Computed values

| Formula | Space group | System | Functional | Result |
|---|---|---|---|---|
| CrPt3 | I4/mmm | ↑↑↓↓ | DFT (r2SCAN) | calculated band-gap energy 0.0 eV |
| TaFe3 | Pm-3m | - | DFT (PBEsol) | net magnetization 0.7 μ_B/atom |
| L21 MnCo2Al | - | +0.75% (001) biaxial strain | TASK | electronic DOS in a window of about ±0.2 eV centered on the Fermi energy 0.685 states/eV per atom; mean Fermi velocity ⟨vF⟩ 3.183 10⁵ m/s; spin polarisation of the electronic states near the Fermi level -36.77 %; maximum site-projected spin moment 3.302 μB |
| Zr3VGa2C2 | P-3m1 | - | DFT (r2SCAN) | electronic DOS in a window of about ±0.4 eV centered on the Fermi energy 0.441 states/eV per atom |